Computed values

Q: What does PET-MAD-S 1.6 (machine-learned potential) give for Mg4H7F (Amm2)?
A: The frequency of the lowest Γ-point optical mode (negative values denote imaginary frequencies) is 121.9 1/cm.